DFT results

MS-B86bl run on Mg3La3Au2In intermetallic (space group P-62m), (10-10)-oriented surface, 6.5 Å film finished: DOS within ~0.2 eV of EF = 1.072 states/eV per atom